compound & case & theory & remark & mean inverse phonon lifetime at 2 THz from defect-induced force-constant changes alone [ns⁻¹] & mean inverse phonon lifetime at 3 THz from defect-induced force-constant changes alone [ns⁻¹] & mean inverse phonon lifetime at 4 THz from defect-induced force-constant changes alone [ns⁻¹] & mean inverse phonon lifetime at 6 THz from defect-induced force-constant changes alone [ns⁻¹] & mean inverse phonon lifetime at 8 THz from defect-induced force-constant changes alone [ns⁻¹] & mean inverse phonon lifetime at 12 THz from defect-induced force-constant changes alone [ns⁻¹] \\
\hline
corundum (aluminum oxide) & W_Al center, q = +3, defect density 1×10²⁰ cm⁻³, without phonon-carrier scattering & HSE06 (partly with r²SCAN force constants) + T-matrix and Boltzmann transport & the same calculation in r2SCAN missed its lab check on dopants that give free carriers; the defect's scattering is probably a little low & 1.5 & 8.8 & 37 & 230 & 210 & 200 \\